Computed values

[r2SCAN molecular dynamics] non-crystalline HfO2 bearing 6.7 OH nm⁻², then with F in place of OH at 6.7 nm⁻², recoil ejection of HfF4 from the surface, outward kick normal to the surface on all of HfF4 including shared ligands, 2 Hf-O and 3 F-Hf bonds to the surface, Hf 1.90 Å below the highest atom, A = 1.19 nm², T = 0 K (remark: not checked against measurements; may be off, as the trajectory didn't conserve energy well; a learned potential made the glass): outward translational energy of desorbed HfF4 (estimated, 11.78 eV recoil) = 0.03 eV